1. Ru2Pt3Ag [P4/mmm]: DFT (PBEsol) (remark: without LO-TO splitting) top zone-centre optical mode 221 cm⁻¹
2. Hg8S7Se [P3m1]: PET-MAD-S 1.6 (machine-learned potential) (remark: without LO-TO splitting) top zone-centre optical mode 276 cm⁻¹
3. cyclohexaselenium (Se), at 2 GPa: vdW-DF3-opt2 (remark: without LO-TO splitting) top zone-centre optical mode 198 cm⁻¹; vs lab value: Se (trigonal, P3121) at ambient pressure: highest zone-centre phonon 237 cm⁻¹ (A1 Raman)
4. Cs2PdH3Cl [Amm2]: PET-MAD-S 1.6+D3(BJ) (machine-learned potential) (remark: doubtful: it relaxed to a cell whose proportions differ from the given one's by over 8%; without LO-TO splitting) top zone-centre optical mode 2022 cm⁻¹